DFT results

Crystal & System & Theory & Remark & Result \\
\hline
hydroxylated monoclinic HfO2(001), with 7.6 bridging OH per nm² & Cl atom (bonded to B, and to Hf of the surface) of intact adsorbed BCl3, coverage 0.95 per nm² & PBEsol ΔSCF on r2SCAN+rVV10 geometries & not checked against measurements & Cl 2p3/2 core-level shift (CLS) from the line of Cl bound to B in gas-phase BCl$_{3}$ -2.48 eV \\
a-SiO$_{2}$ terminated by OH at an areal density of 4.1 nm⁻² & band of the O-H stretch of hydrogen-bonded OH bonded to Si (the 2nd highest in wavenumber of 3 such; one mode per cell) at the reacting site after the step O-H* + SiMe3(OEt) → O-SiMe2(OEt)* + CH4, 1.5 nm² per periodic cell & PBEsol & not checked against measurements; one small patch, and a learned potential made the glass; the product may have lower forms & integrated IR absorption intensity per cell, polarised along the surface normal 0.0 km/mol \\
Zn$_{2}$SnO$_{4}$ (P$_{4122}$) doped with 3.1×10^21 cm^-3 Ta on Sn sites (25% substitution) & periodically doped with neutral impurities, r2SCAN cell parameters from before doping, excluding SOC & TASK on r2SCAN geometries & not checked against measurements; dopant states pin the Fermi level, so the carrier count is an estimate & centroid of the second-lowest Ta d resonance in the conduction band, measured from the valence band maximum 5.12 eV; bottom of the second-lowest Ta d level in the conduction band above the valence band edge 4.65 eV; upper edge of the second-lowest Ta d resonance in the conduction band relative to the VBM 5.66 eV; filling of the second-lowest Ta d level in the conduction band 0.0 %; Ta site projection of the second Ta d-derived level from the bottom of those in the conduction band 66 % \\